crystal & space group & system & theory & 3D migration barrier of interstitial H (machine-learning potential) [eV] \\
\hline
cubic Pr2Ti2O7 (praseodymium dititanate) & Fd-3m & ion: H, by: interstitial, directions: 3 & a learned potential (on structures that it relaxed and DFT didn't) & 0.63 \\